Simulation summary

Crystal & Case & Theory & Remark & Enthalpy of mixing from the two-dimensional end members NiO and CdO of the same structure type [meV per atom] \\
\hline
Ni$_3$CdO$_4$ & two-dimensional structure & DFT-PBE & doubtful: the cell and its end members may not have kept one structure & 58.10 \\